Compound; Space group; Case; Theory; Remark; Nearest I–Pd separation [angstrom]; I–vacancy distance (vacancy on the nearest ideal Pd site) [angstrom]
Pd; Fm-3m, no. 225; interstitial I (I_i) diffusion, highest saddle point for 3D diffusion, I coordinated by 8 Pd, host Pd displaced from lattice sites; DFT-r2SCAN; run without spin, though r2SCAN would give the crystal moments; 2.33; 0.88